DFT results

We ran rev-vdW-DF2 on CH₃OH* dissociation to CH₂OH* + H* on F/Mo(110) with 7.1 F atoms/nm² (1.12 nm² cell) (remark: this method missed its lab check on clean surfaces' barriers; the layer rearranges into a higher form than its reference, and a lower one may exist; the barrier may be too high, as the path starts above the reactants' lowest state) and found that its activation energy of the reverse reaction from the separately adsorbed products is 0.83 eV.